Within r2SCAN+rVV10, the (001) surface of Sb2OF8 (P2/c) is found to have a surface energy of 0.11 J/m2.
Within r2SCAN, tetragonal Rh2 Si2 Th1(001) surface (I4/mmm, #139) is found to have a surface energy of 1.76 J/m2.
monoclinic O32 W1 Y15(201̄) surface (Cm, #8) was studied in r2SCAN, where its surface energy equals 0.69 J/m2.
Within r2SCAN, monoclinic Ga3 Hf2 Ni1(311̄) surface (Cm, #8) (no spin) is found to have a surface energy of 1.68 J/m2.
hexagonal Ir1 Tc1(202̄1) surface (P6̄m2, #187) was studied in r2SCAN, where its surface energy equals 3.27 J/m2.
Within r2SCAN+rVV10, the (01-15) surface of HgInSbTe (R3m) is found to have a surface energy of 0.47 J/m2.
Within r2SCAN, the (02-1) surface of Ti2Ta4Nb5 (P-1) is found to have a surface energy of 2.37 J/m2.
Within r2SCAN+rVV10, trigonal Li1 S1 Sc1 Se1(101̄2) surface (P3m1, #156) is found to have a surface energy of 0.60 J/m2.
tetragonal Ba1 La2 O2(103) surface (I4/mmm, #139) was studied in r2SCAN, where its surface energy equals 0.45 J/m2.
Within r2SCAN, orthorhombic Cu1 Sc1(201) surface (Pnma, #62) is found to have a surface energy of 1.51 J/m2.
monoclinic P4 Se4(102̄) surface (P2₁/c, #14) was studied in r2SCAN+rVV10, where its surface energy equals 0.18 J/m2.
Within r2SCAN+rVV10, orthorhombic Ge1 Hg1 S1(001) surface (Pmmn, #59) is found to have a surface energy of 0.26 J/m2.